Calculated properties

Compound  Symmetry  Case  Functional  Result
Zn₆Cr  I4/mmm  zinc-site indium (In_{Zn}) (site 1 of 2), 1 in 24  SCAN+rVV10  density of states within about 0.4 eV of the Fermi energy 0.316 states/eV per atom; spin polarization P close to the Fermi level -2.12 %; net spin magnetic moment per cell 0.427 μ_B; maximum atom-resolved spin moment 2.778 μ_B
Ni₃Mg₂As  P6₃/mmc  -  AM05  density of states within about 0.4 eV of the Fermi energy 0.529 states/eV per atom
Ni₆ZrGe₆  P3̄1m  neutral germanium vacancy defect (Vac_{Ge}) (site 2 of 3), 39-atom cell  DFT-PBEsol  density of states within about 0.4 eV of the Fermi energy 0.695 states/eV per atom
Zr₃O  P6₃22  oxygen-site bromine (Br_{O}), 1 in 6  vdW-DF2  density of states within about 0.4 eV of the Fermi energy 0.789 states/eV per atom
PtRh₉Ir₂  P4/mmm  neutral rhodium vacancy defect (Vac_{Rh}) (site 4 of 4), 48-atom cell  DFT-r2SCAN  density of states within about 0.4 eV of the Fermi energy 1.248 states/eV per atom
In₂Y₆NO  Fm3̄m  nitrogen-site sulfur (S_{N}), 14.3% S  DFT-PBEsol  density of states within about 0.4 eV of the Fermi energy 0.468 states/eV per atom
AlTiZrSc  P4/nmm  neutral zirconium vacancy defect (Vac_{Zr}), 32-atom cell  OFR2  density of states within about 0.4 eV of the Fermi energy 1.127 states/eV per atom
NbTaHfN₃  P3m1  -  HSEsol  density of states within about 0.4 eV of the Fermi energy 0.212 states/eV per atom
Y3RhPd2Ga3  P-62m  -  WC  density of states within about 0.4 eV of the Fermi energy 0.688 states/eV per atom
PtZrSi  P6₃mc  neutral platinum vacancy defect (Vac_{Pt}), 36-atom cell  DFT-HSE06  density of states within about 0.4 eV of the Fermi energy 0.184 states/eV per atom
Al₆MoNb  C2/m  niobium-site zirconium (Zr_{Nb}), 1 in 4  DFT-PBEsol  density of states within about 0.4 eV of the Fermi energy 0.301 states/eV per atom; spin polarization P close to the Fermi level 13.79 %; net spin magnetic moment per cell 1.5 μ_B; maximum atom-resolved spin moment 0.310 μ_B
Zr6NO  P-31c  F substituting for O, 1 in 4  HSE12s  density of states within about 0.4 eV of the Fermi energy 0.477 states/eV per atom
BiAuPd₁₄  P4/mmm  neutral interstitial hydrogen atom (Hᵢ), 32-atom cell  r2SCAN+SOC  density of states within about 0.4 eV of the Fermi energy 1.217 states/eV per atom
VY₃O₆  R3̄  oxygen-site chlorine (Cl_{O}) (site 2 of 2), 1 in 24  DFT-PBEsol  density of states within about 0.4 eV of the Fermi energy 0.347 states/eV per atom; spin polarization P close to the Fermi level 99.97 %; net spin magnetic moment per cell 9 μ_B; maximum atom-resolved spin moment 1.760 μ_B
D022 TaAl3  I4/mmm  Ti substituting for Al (site 1 of 2), 1 in 27  DFT-HSE06  density of states within about 0.4 eV of the Fermi energy 0.166 states/eV per atom
Al₂Ga₂YLa  P3̄m1  neutral aluminum vacancy defect (Vac_{Al}), 24-atom cell  DFT-PBEsol  density of states within about 0.4 eV of the Fermi energy 0.679 states/eV per atom